* Li₇TaO₆ [R3, No. 146], +4.5% [0001] uniaxial strain: LDA energy difference ΔE with respect to the unstrained lattice 8.236 meV per atom, tension-positive uniaxial stress 6.830 GPa
* Mg₃GeO₄ [Cm, No. 8], (010) in-plane biaxial strain of -1.5%: rev-vdW-DF2 energy difference ΔE with respect to the unstrained lattice 3.164 meV per atom, average in-plane stress (tensile positive) -2.990 GPa
* AgO [P21/c], -0.8% biaxial strain in the (001) plane: PBE energy difference ΔE with respect to the unstrained lattice 0.556 meV per atom, average in-plane stress (tensile positive) -0.606 GPa
* cadmium oxide (CdO) [F4̄3m, No. 216], (110) in-plane biaxial strain of +1%: MACE-MPA-0 (machine-learned potential) energy difference ΔE with respect to the unstrained lattice 1.180 meV per atom, average in-plane stress (tensile positive) 1.123 GPa
* TiSiO4 [P2], -2.4% uniaxial strain along [010]: r2SCAN energy difference ΔE with respect to the unstrained lattice 1.664 meV per atom, tension-positive uniaxial stress -1.360 GPa
* Ta₃NbO₁₀ [Pm, No. 6], biaxially strained by +4.5% in the (100) plane, cell otherwise fixed: PET-OMAD-S (machine-learned potential) energy difference ΔE with respect to the unstrained lattice 85.47 meV per atom, average in-plane stress (tensile positive) 19.93 GPa
* Cs₂Rb₂Cl₃Br [P4mm, No. 99], (100) in-plane biaxial strain of +0.8%: PET-MAD-S 1.6 (machine-learned potential) energy difference ΔE with respect to the unstrained lattice 0.447 meV per atom, average in-plane stress (tensile positive) 0.267 GPa
* Pb₂HfNbO₆ [P4/mmm, No. 123], +1% [001] uniaxial strain, lateral dimensions fixed: PBE (remark: doubtful: it includes the strain energy of another functional's geometry) energy difference ΔE with respect to the unstrained lattice -3.668 meV per atom
* germanium monosulfide (GeS) [R3m, No. 160], -1% [0001] uniaxial strain: PBE energy difference ΔE with respect to the unstrained lattice 0.174 meV per atom, tension-positive uniaxial stress -0.192 GPa
* InGaPSb [R3m], -1% biaxial strain in the (0001) plane: PET-OMAD-S (machine-learned potential) energy difference ΔE with respect to the unstrained lattice 1.738 meV per atom, average in-plane stress (tensile positive) -1.051 GPa
* rhombohedral cesium germanium chloride, +0.75% [11̄00] uniaxial strain: rSCAN energy difference ΔE with respect to the unstrained lattice 0.005 meV per atom, tension-positive uniaxial stress 0.106 GPa
* hexagonal dinickel phosphide, -1.2% [0001] uniaxial strain: MACE-MPA-0 (machine-learned potential) energy difference ΔE with respect to the unstrained lattice 0.570 meV per atom, tension-positive uniaxial stress -1.340 GPa